| Formula | Symmetry | System | Method | Remark | Defect formation energy [eV] |
|---|---|---|---|---|---|
| RhHg2 | P4/mmm | neutral Hg-on-Rh antisite, 24-atom cell, Rh-rich | hybrid DFT (HSE06) | doubtful: it includes the strain energy of another functional's geometry | 1.21 |
| HgZn3Te4 | Pmm2 | neutral F interstitial, 32-atom cell, from the pure elements | DFT (r2SCAN) | - | -1.98 |
| tantalum titanium carbide TaTi₄C₅ | I4/m | neutral vacancy on the Ti sublattice, 30-atom cell, from the pure elements | hybrid DFT (HSE06) | doubtful: it includes the strain energy of another functional's geometry | 9.02 |
| In₄Se₃S | Pm | neutral native In interstitial, 32-atom cell, from the pure elements | r2SCAN+rVV10 | doubtful: it includes the strain energy of another functional's geometry | 1.84 |
| Sc-In-Al compound ScInAl | P6̄m2 | neutral antisite In on the Al sublattice, 36-atom cell, from the pure elements | DFT-PBEsol | - | 0.21 |
| La2TiIr4Ge3 | P-4m2 | neutral Ir interstitial, 30-atom cell, from the pure elements | SCAN+rVV10 | doubtful: it includes the strain energy of another functional's geometry | 1.94 |
| AlNbO₄ (aluminum niobate) | F4̄3m | neutral antisite Al on the Nb sublattice, 24-atom cell, from the pure elements | DFT-PBEsol | - | 5.22 |
| barium zirconium tin oxide Ba₂ZrSnO₆ | Fm3̄m | neutral Li interstitial, 40-atom cell, from the pure elements | DFT (r2SCAN) | - | 3.03 |
| francium silver fluoride Fr₂AgF₆ | Fm3̄m | neutral vacancy on the Fr sublattice, 36-atom cell, from the pure elements | hybrid DFT (HSE06) | doubtful: it includes the strain energy of another functional's geometry | 5.27 |
| thallium aluminum iodide TlAlI₄ | P2₁/c | neutral vacancy on the I sublattice (site 2 of 4), 24-atom cell, from the pure elements | DFT (r2SCAN) | - | 2.81 |
| In₂Ga₂BAs₅ | Cm | neutral antisite In on the As sublattice (site 1 of 5), 50-atom cell, from the pure elements | DFT (r2SCAN) | - | 1.56 |
| Zr₂TiS₂Se₄ | P3m1 | neutral F interstitial, 36-atom cell, from the pure elements | PET-MAD-S 1.6+D3(BJ) (machine-learned potential) | - | -2.03 |
| Sc4AsSb2Bi | P2/m | neutral Bi-on-As antisite, 32-atom cell, from the pure elements | DFT (r2SCAN) | - | 1.33 |
| Be-Hf compound Be₂Hf | P6/mmm | neutral N interstitial, 36-atom cell, Hf-rich | PET-MAD-S 1.6 (machine-learned potential) | - | -1.88 |
| In3Ga5P8 | Cm | neutral P-on-Ga antisite (site 2 of 5), 48-atom cell, from the pure elements | DFT-PBEsol | - | 2.56 |
| Ca₂Ir₂GeSi | P4mm | neutral antisite Ir on the Ge sublattice, 24-atom cell, from the pure elements | DFT (r2SCAN) | - | 1.68 |
| yttrium scandium aluminum nitride YSc₂AlN₄ | C2/m | neutral vacancy on the Sc sublattice, 32-atom cell, from the pure elements | rev-vdW-DF2 | doubtful: it includes the strain energy of another functional's geometry | 8.85 |
| Li₄HF₃ | Pm3̄m | neutral vacancy on the H sublattice, 32-atom cell, from the pure elements | DFT (r2SCAN) | - | 2.02 |
| indium gallium nitride In₂Ga₃N₅ | Imm2 | neutral antisite Ga on the In sublattice, 30-atom cell, from the pure elements | DFT (r2SCAN) | - | -1.03 |
| SnGe7Si4 | Pm | neutral Si-on-Ge antisite (site 1 of 7), 24-atom cell, from the pure elements | revTPSS | doubtful: it includes the strain energy of another functional's geometry | 0.09 |
| cadmium zinc sulfide CdZn₂S₃ | Imm2 | neutral vacancy on the Zn sublattice, 30-atom cell, from the pure elements | r2SCAN+D3(BJ)-ATM | - | 4.71 |
| Y-Ga-Al compound YGa₃Al₂ | P3̄m1 | neutral vacancy on the Ga sublattice (10-fold site), 36-atom cell, from the pure elements | PET-MAD-S 1.6 (machine-learned potential) | - | 1.07 |
| Pd2SbTe3 | P-3 | neutral Te interstitial, 36-atom cell, from the pure elements | MS-B86bl | doubtful: it includes the strain energy of another functional's geometry | 1.38 |
| Mg2Y3CrS8 | R-3m | neutral Mg vacancy, 28-atom cell, from the pure elements | DFT (r2SCAN) | - | 5.73 |